DFT results

Ca3FeN3 (space group P63/m), neutral N vacancy, 28-atom cell by r2SCAN meta-GGA -> mean outward NN displacement Δr around the defect 0.041 Å, maximum host-atom displacement Δr_max 0.169 Å
Zr3Ti3GaSb2 (space group P-62m), Pb dopant on a Sb site, substituted fraction x = 1/6 by r2SCAN+SOC (remark: doubtful: it includes the strain energy of another functional's geometry) -> substitution energy 1.40 eV